First-principles data

* Ca2PtPdSn4 [Amm2], gold at the palladium position (Au_Pd), 1 out of 4: r2SCAN D(E) averaged from about 0.4 eV below to about 0.4 eV above E_F 0.311 states/eV per atom
* Cs2Na2LiBr5 [C2/m]: PBEsol calculated electronic band gap 3.93 eV
* Pb5S3Se2 [Fmmm], tellurium at the sulfur position (Te_S) (site 1 of 2), 1 out of 9: LDA calculated largest energy gap near the Fermi level 0.330 eV, calculated E_LUMO − E_HOMO 0.330 eV
* arsenic selenide [C2/m], 2D sheet, number of layers: 1: rev-vdW-DF2 formation energy -0.04 eV/atom
* B11 TiAu, palladium at the titanium position (Pd_Ti), 1 out of 16: BEEF-vdW (remark: doubtful: it includes the strain energy of another functional's geometry) substitutional energy 0.80 eV
* L12 TiIr3, manganese at the titanium position (Mn_Ti), 1 out of 8: PBEsol cell parameter a 3.826 Å, average distance from the dopant site to its 12 nearest neighbors 2.669 Å, relative change in mean atomic volume -0.582 %
* Ti4RuPd [P4/mmm], (110)-oriented surface, 4.3 Å thick: PBEsol workfunction 4.33 eV
* BaCuZn2 [R-3m], (11-20) surface, 6.4 Å film: HSE06 D(E) averaged from about 0.2 eV below to about 0.2 eV above E_F 0.552 states/eV per atom
* Ti2WCu [P4/mmm]: PBEsol cell volume per atom 14.8 A^3/atom
* yttrium dicarbide [C2/m], neutral carbon vacancy (V_C) (next to 2 C), 24-site supercell: r2SCAN+rVV10 D(E) averaged from about 0.4 eV below to about 0.4 eV above E_F 0.144 states/eV per atom
* AuAl [Pnma], (010)-oriented surface, 8.8 Å thick: HSE06 (remark: doubtful: it includes the strain energy of another functional's geometry) surface energy per unit area 1.18 J m-2
* Fe2Co5Ni [I4/mmm], neutral nickel vacancy (V_Ni), 32-site supercell: r2SCAN average outward movement of the atoms coordinating the defect site -0.027 Å, largest displacement magnitude among host-lattice atoms 0.049 Å
* arsenic dioxide, bromine at the oxygen position (Br_O) (site 1 of 3) in a sheet, 1 out of 16: optPBE-vdW (remark: doubtful: it includes the strain energy of another functional's geometry) substitutional energy 0.91 eV
* CoAs2O6 [P-31m], (10-11)-oriented surface, 9.1 Å thick: r2SCAN+rVV10 (remark: not the ground state) largest local spin magnetic moment μ_spin 2.681 Bohr magnetons
* Sn2Pt3SSe9 [P3m1], neutral Se-on-Pt antisite (site 1 of 3), 45-atom cell: HISS calculated largest energy gap near the Fermi level 0.287 eV, calculated E_LUMO − E_HOMO 0.287 eV
* AuGaSe2 [Pna21], (010)-oriented surface, 4.3 Å thick: HSE06 calculated electronic band gap 2.85 eV
* chromium(II) bromide [P42/mnm], (001)-oriented surface, 7.5 Å thick: HISS total magnetic moment per atom 1.33 μB/atom
* Nb6C5N [P-31m]: PBEsol lowest optical-branch frequency at the BZ center (negative for an imaginary mode) 178.8 1/cm
* Pb4Se3Te [Imm2]: HISS+SOC (remark: doubtful: the gap is so narrow that the bands may be crossed or inverted) calculated E_g^dir 0.137 eV
* Fe9O10 [P-1], neutral iron self-interstitial (Fe_i), 38-site supercell: r2SCAN (remark: not the ground state) D(E) averaged from about 0.4 eV below to about 0.4 eV above E_F 0.350 states/eV per atom, near-E_F spin polarization -99.96 %, total magnetization of the cell 78 Bohr magnetons, largest local spin magnetic moment μ_spin 3.664 Bohr magnetons
* bismuth manganite [Pnma], (100)-oriented surface, 5.6 Å thick: r2SCAN largest local spin magnetic moment μ_spin 3.330 Bohr magnetons
* LaY14Zr [P4/mmm], neutral antisite lanthanum on the yttrium sublattice (La_Y) (site 4 of 5), 32-site supercell: r2SCAN D(E) averaged from about 0.4 eV below to about 0.4 eV above E_F 1.533 states/eV per atom
* CaMgAg4 [F-43m], cadmium at the magnesium position (Cd_Mg), 1 out of 4: r2SCAN cell parameter a 7.894 Å, average distance from the dopant site to its 16 nearest neighbors 3.311 Å, relative change in mean atomic volume -0.167 %
* Y2CoNiB2N2 [P-4m2], cadmium at the cobalt position (Cd_Co), 1 out of 4: r2SCAN cell parameter a 3.500 Å, lattice parameter c 7.589 Å, average distance from the dopant site to its 4 nearest neighbors 2.341 Å, relative change in mean atomic volume 3.361 %
* Ca3Mg2Au3 [P63/mcm], neutral gold vacancy (V_Au), relative to the pure elements, supercell of 32 atoms: PET-OMat-S (machine-learned potential) E_form 1.66 eV
* Sb4Se3 [C2/m]: rev-vdW-DF2 D(E) averaged from about 0.4 eV below to about 0.4 eV above E_F 0.143 states/eV per atom
* gadolinia, (11-20)-cut slab, roughly 7 Å in thickness, outermost Gd sites occupied by Ga: r2SCAN ionisation energy 6.72 eV
* Ta4InC2P [P-6m2], niobium at the tantalum position (Nb_Ta) (site 1 of 2), 1 out of 16: r2SCAN D(E) averaged from about 0.4 eV below to about 0.4 eV above E_F 0.358 states/eV per atom
* In5Ga2Sn4 [C2/m], neutral gallium vacancy (V_Ga), relative to the pure elements, supercell of 33 atoms: r2SCAN E_form 0.04 eV
* Sr2ZnO2I2 [I4/mmm], 2D sheet, layer count 3: HSE06+D3 electron affinity 3.08 eV
* Sb2AsS2, neutral antimony vacancy (V_Sb) (3-fold site) in a sheet, relative to the pure elements, supercell of 30 atoms: PBEsol E_form 1.83 eV
* La2Zn4SnGe3 [P-4m2], neutral boron interstitial (B_i), relative to the pure elements, supercell of 30 atoms: PET-OMat-S (machine-learned potential) E_form 1.63 eV